DFT results

According to ωB97M-V//r2SCAN+rVV10, the reaction Al-O-H* + HfCl4 → Al-O-HfCl3* + HCl (next cycle's ligand exchange; following O-H* + AlMe3 → O-AlMe2* + CH4 and then O-AlMe2* + H2O → O-AlMe(OH)* + CH4 and then O-AlMe(OH)* + H2O → O-Al(OH)2* + CH4; the grafted Al is bonded to one O and one OH of the surface) on SiO2(101) surface (α-cristobalite) bearing 4.9 OH/nm² as single silanols (1.63 nm² surface cell) (remark: r2SCAN+rVV10 missed its lab check on barriers) has an Ea from the adsorbed state of 1.06 eV, an ETS − E(separated reactants) of -0.77 eV, an activation energy of the reverse reaction starting from the adsorbed products of 0.04 eV and an energetic span δE, max(Ej − Ei) with state j after state i, desorption included of 1.34 eV.

According to rev-vdW-DF2//r2SCAN+rVV10, the reaction PCl3 → PCl2* + Cl* (opening one of the surface's Si-Si bonds) on H-terminated Si(110) (one H per top-layer Si atom) (1.25 nm² supercell) (remark: r2SCAN+rVV10 missed its lab check on barriers) has an activation barrier relative to the adsorbed state of 2.02 eV and an energy of the transition state with respect to the separated reactants of 1.71 eV.

At the rev-vdW-DF2//r2SCAN+rVV10 level, the etch step (*N)SiF3 + HF(g) + HF(g) → *NH + HF(g) + SiF4(g) (HF breaking the last Si-N back bond, with a second HF as the proton's relay; once the site has reacted with 2 HF) on amorphous Si3N4 with 4.3 × 10¹⁴ F/cm² and 4.3 × 10¹⁴ NH/cm² (at the silicon atom originally bound to fluorine at 1.57, 1.57 and 1.58 Å and to nitrogen at 1.68 Å, with the 1.68 Å bond being cleaved, 1.16 nm² slab model) (remark: r2SCAN+rVV10 missed its lab check on barriers; a higher saddle may lie on the way; a lower adsorbed state, with the proton already passed, may exist; its edge-sharing tetrahedra may be unusually reactive; one patch of a glass that a learned potential made; one site of one small amorphous model; the reference surface relaxed to a lower form; the surface is metastable, as it has a lower form) shows an Ea (from the adsorbed state) of 0.98 eV.